| Formula | Symmetry | Method | Mass density [g/cm^3] | Atomization energy per atom [eV/atom] | Fermi-level density of states [per eV per atom] |
|---|---|---|---|---|---|
| Zr3Pb2C2 | R-3m | DFT (r2SCAN) | 8.89 | 6.11 | 0.30 |